First-principles data

formula; symmetry; case; functional; remark; result
GaN (gallium nitride); -; S(N)–V(N), total magnetization (μB): 0 for q = +2, 1 for q = +1; HISS; "the pair isn't bound at some charges; such values missed their lab check"; "structural relaxation energy of the q = +2 state from the atomic positions of the q = +1 state 0.85 eV; Huang–Rhys factor for lattice relaxation after the charge-state change +1 → +2, evaluated in charge state +2 32; effective phonon energy ħΩ in charge state +2, along the +2/+1 configuration coordinate 24 meV; structural relaxation energy of the q = +1 state from the atomic positions of the q = +2 state 0.81 eV; Huang–Rhys factor for lattice relaxation after the charge-state change +2 → +1, evaluated in charge state +1 29; effective phonon energy ħΩ in charge state +1, along the +2/+1 configuration coordinate 24 meV"
3C-SiC; F-43m; Pt on Si's site, net spin 1 μB at charge +1 and 2 μB at charge 0; DD-r²SCAN; "the spin is unsure; such values missed their lab check"; "structural relaxation energy of the q = +1 state from the atomic positions of the q = 0 state 0.29 eV; Huang–Rhys factor for lattice relaxation after the charge-state change 0 → +1, evaluated in charge state +1 4.4; effective phonon energy ħΩ in charge state +1, along the +1/0 configuration coordinate 56 meV; structural relaxation energy of the q = 0 state from the atomic positions of the q = +1 state 0.29 eV; Huang–Rhys factor for lattice relaxation after the charge-state change +1 → 0, evaluated in charge state 0 4.3; effective phonon energy ħΩ in charge state 0, along the +1/0 configuration coordinate 60 meV"
HfZrO4 (HZO); Pc; Ag(Hf), total magnetization (μB): 1 for q = -2, 0 for q = -3; HISS; such values missed their lab check; "structural relaxation energy of the q = -2 state from the atomic positions of the q = -3 state 1.18 eV; Huang–Rhys factor for lattice relaxation after the charge-state change -3 → -2, evaluated in charge state -2 24; effective phonon energy ħΩ in charge state -2, along the -2/-3 configuration coordinate 44 meV; structural relaxation energy of the q = -3 state from the atomic positions of the q = -2 state 1.23 eV; Huang–Rhys factor for lattice relaxation after the charge-state change -2 → -3, evaluated in charge state -3 27; effective phonon energy ħΩ in charge state -3, along the -2/-3 configuration coordinate 40 meV"
alpha-quartz silica; P3_221; B(i), overall spin moment 0 μB when the defect charge is +1, 1 μB when it is 0, metastable arrangement when it is 0; DD-r²SCAN; "one charge is never the lowest (negative U); from an extrapolated curve; such values missed their lab check"; "structural relaxation energy of the q = 0 state from the atomic positions of the q = +1 state 1.87 eV; Huang–Rhys factor for lattice relaxation after the charge-state change +1 → 0, evaluated in charge state 0 71"
A-lanthanum oxide; -; Sb(La), total magnetization (μB): 1 for q = +1, 0 for q = 0; DD-r²SCAN; "one charge is never the lowest (negative U); such values missed their lab check"; "structural relaxation energy of the q = +1 state from the atomic positions of the q = 0 state 1.17 eV; Huang–Rhys factor for lattice relaxation after the charge-state change 0 → +1, evaluated in charge state +1 31; effective phonon energy ħΩ in charge state +1, along the +1/0 configuration coordinate 33 meV; structural relaxation energy of the q = 0 state from the atomic positions of the q = +1 state 1.29 eV; Huang–Rhys factor for lattice relaxation after the charge-state change +1 → 0, evaluated in charge state 0 35; effective phonon energy ħΩ in charge state 0, along the +1/0 configuration coordinate 33 meV"
Si (silicon); -; Bi(Si)–Sb(Si), total magnetization (μB): 1 for q = +1, 0 for q = 0; DFT (r2SCAN); "it has rearranged away from the named sites; the pair isn't bound at some charges; from an extrapolated curve; such values missed their lab check"; structural relaxation energy of the q = 0 state from the atomic positions of the q = +1 state 0.10 eV
theta-alumina; -; N(O), oxygen site having 3 aluminum neighbours, mean distance 1.83 Å, excess of spin-up over spin-down worth 1 μB at charge +2 and 0 μB at charge +1, charge +1 relaxed to a metastable form; DFT (r2SCAN); "from an extrapolated curve; such values missed their lab check"; "structural relaxation energy of the q = +2 state from the atomic positions of the q = +1 state 1.94 eV; Huang–Rhys factor for lattice relaxation after the charge-state change +1 → +2, evaluated in charge state +2 36"